Formula; Space group; Case; Method; Remark; Result
Li1 Rh3; Imm2, orthorhombic; averaged over orientations, single crystal with fully diffuse surfaces; r2SCAN + spin-orbit coupling + a Boltzmann size-effect model; "not checked against measurements; its bulk resistivity comes from a calculation that missed its lab check"; "film resistivity ρ at t = 5 nm, T = 295 K 21.3 μΩ-cm; film resistivity ρ at t = 10 nm, T = 295 K 17.3 μΩ-cm; film resistivity ρ at t = 20 nm, T = 295 K 15.2 μΩ-cm; film resistivity ρ at t = 50 nm, T = 295 K 14.1 μΩ-cm"
β-gallium oxide; -; substitutional Pd on the Ga site, charge -1, spin 1, on the Ga site with 6 O at a mean 2.00 Å, about Cs symmetry, nucleus: Ga with 6 O at 1.95 to 2.10 Å, 3.1 Å from the atom with the most spin, mean of 2 alike; HSE06; -; "⁶⁹Ga quadrupole coupling constant 13.7 MHz; electric field gradient asymmetry parameter 0.28; spin density integrated over the atom's Voronoi cell -0.002 electrons; s-orbital spin population in the atom's PAW sphere -0.001 electrons; p-projected spin magnetization within the atom's PAW sphere -0.001 electrons"